Simulation summary

With DFT-LDA, we obtain for cubic Tl$_{2}$SnCl$_{6}$ (Fm$\bar{3}$m, No. 225) (biaxial ε$_{∥}$ = +1.5%, (001) plane) a calculated smallest direct gap of 2.015 eV.
With LAK, we obtain for InMn2Rh3 (P4/mmm) (+1.6% uniaxial strain along [001], other dimensions held) a net magnetic moment of 1.55 μB/atom.
Calculations on trigonal SrTaAsO$_{6}$ (P312, No. 149) with HSE06+BSE yield a binding energy of the lowest direct exciton of 0.877 eV and a refractive index at 589 nm with excitons of 2.001.
Calculations on orthorhombic Sc$_{8}$Ru$_{6}$CoRh (Cmmm, No. 65) with r²SCAN yield a volume of 16.2 Å³/atom.
With DFT-LDA, we obtain for tetragonal Ti$_{6}$MoFe (I4/mmm, No. 139) (remark: doubtful: it includes the strain energy of another functional's geometry) a formation energy of -0.10 eV/atom.
With r²SCAN0, we obtain for cubic ScGa$_{3}$N$_{4}$ (P$\bar{4}$3m, No. 215) a calculated smallest direct gap of 4.702 eV.
Calculations on tetragonal Nb$_{3}$Ag$_{4}$ (I4/mmm, No. 139) with SG4 yield a density of states within about 0.2 eV of the Fermi level of 0.652 states/eV per atom.
With SevenNet-l3i5 (machine-learned potential), we obtain for MnIr4Ge6 (I-42m) (remark: not the ground state) a lowest optical phonon at the zone centre (negative if imaginary) of -28.60 cm⁻¹.
With PBEsol+D3(BJ), we obtain for triclinic C$_{26}$H$_{26}$F$_{2}$N$_{2}$S$_{3}$ (P$\bar{1}$, No. 2) (remark: doubtful) a hole mass (harmonic mean over directions) of 3.903 m_e.
Calculations on rhombohedral BaLa$_{2}$SnO$_{6}$ (R$\bar{3}$, No. 148) with SCAN yield a hole mass (harmonic mean over directions) of 1.140 m_e.
With GAM, we obtain for monoclinic In$_{5}$GaN$_{2}$As$_{4}$ (Cm, No. 8) (biaxial ε$_{∥}$ = -3%, (010) plane) a volume of 24.1 Å³/atom.
Calculations on tetragonal BaNiPb$_{3}$ (I4mm, No. 107) (fixed BaPdPb$_{3}$ cell) with HSE yield an elastic constant C33 of 61.11 GPa, an elastic constant C44 of 16.77 GPa, a Poisson's ratio (Hill average) of 0.268, a longitudinal speed of sound in a polycrystal of 2.612 km/s, a transverse speed of sound in a polycrystal of 1.471 km/s and an elastic Debye temperature of 156.8 K.
Calculations on Pt10InPb (Pmmm) with r²SCAN yield a bulk modulus of 221 GPa.
With GGA-PBEsol, we obtain for orthorhombic Li$_{2}$SOH$_{2}$ (Pmn2$_{1}$, No. 31) a volume of 10.7 Å³/atom.
Calculations on tetragonal Nd$_{2}$MnReSn$_{2}$ (P$\bar{4}$m2, No. 115) with GGA-PBEsol yield a net magnetic moment of 1.59 μB/atom.
Calculations on Co4AsP3O4 (Cm) with PET-MAD-S 1.6 (machine-learned potential) yield a shear modulus (Hill average) of 92.05 GPa, a Young's modulus (Hill average) of 231.4 GPa, a Poisson's ratio (Hill average) of 0.257, a longitudinal speed of sound in a polycrystal of 6.872 km/s, a transverse speed of sound in a polycrystal of 3.930 km/s and an elastic Debye temperature of 587.1 K.
Calculations on rhombohedral In$_{4}$N$_{3}$P (R3m, No. 160) with r²SCAN+rVV10 yield a formation energy of -0.08 eV/atom.
With HSEsol, we obtain for rhombohedral V$_{3}$Ru$_{3}$Ga$_{2}$ (R3m, No. 160) a density of states within about 0.2 eV of the Fermi level of 0.298 states/eV per atom.
Calculations on Mo2RhCo (P4/mmm) with MACE-MPA-0 (machine-learned potential) yield an elastic constant C44 of 147.7 GPa, a Poisson's ratio (Hill average) of 0.295, a longitudinal speed of sound in a polycrystal of 6.352 km/s, a transverse speed of sound in a polycrystal of 3.425 km/s and an elastic Debye temperature of 473.5 K.
Calculations on monoclinic VSTe (P2/m, No. 10) with rVV10 yield a lowest optical phonon at the zone centre (negative if imaginary) of 58.60 cm⁻¹.
With SevenNet-0 (machine-learned potential), we obtain for tetragonal Ba$_{2}$CuBr$_{6}$ (I4/mmm, No. 139) an elastic constant C11 of 36.01 GPa, an elastic constant C12 of 25.22 GPa, an elastic constant C13 of 22.78 GPa, an elastic constant C33 of 33.53 GPa and an elastic constant C44 of -8.08 GPa.
With PET-OMat-S+D3(BJ) (machine-learned potential), we obtain for cubic LiNbRuPb (F$\bar{4}$3m, No. 216) a volume of 16.0 Å³/atom.
Calculations on monoclinic CuCrTe$_{2}$ (Cm, No. 8) with N12 (remark: not the ground state; doubtful: it includes the strain energy of another functional's geometry) yield a formation energy of -0.02 eV/atom.
Calculations on hexagonal TaNbIr$_{6}$ (P$\bar{6}$m2, No. 187) (under biaxial strain of +4.5% in the (0001) plane, other dimensions fixed) with TPSS yield a density of states within about 0.2 eV of the Fermi level of 0.446 states/eV per atom.